| formula | system | theory | remark | defect transition level (+1/0) above EV of Si0.75Ge0.25 [eV] | CTL (+1/0) depth below the Si0.75Ge0.25 CBM [eV] | Et − Ev (+1/0), a-SiO2 [eV] | trap level (+1/0) below EC of a-SiO2 [eV] | defect transition level (0/-1) above EV of Si0.75Ge0.25 [eV] | CTL (0/-1) depth below the Si0.75Ge0.25 CBM [eV] |
|---|---|---|---|---|---|---|---|---|---|
| near-interface Si dangling bond with three O back-bonds at SiO2/Si-strained Si0.75Ge0.25(001) | a-SiO2 side of interface 2, d = 3.6 Å | HSE06 | one site in one model; one charge is only metastable; this method missed its lab check | -0.17 | 1.08 | 4.01 | 3.47 | 1.60 | -0.68 |